RPBE run on titanium disilicide [Cmcm], substitutional H (H_Si) in the off-centre configuration, Si 4c site with nearest-neighbor Si at 2.38 Å (remark: not checked against measurements) finished: formation energy relative to that of H's most stable site (extreme Ti-rich limit, where a native defect costs no energy) = 0.00 eV, formation energy relative to that of H's most stable site (extreme Si-rich limit, where a native defect costs no energy) = 0.50 eV, formation energy relative to that of H's most stable site (chemical potentials midway between their two extremes) = 0.00 eV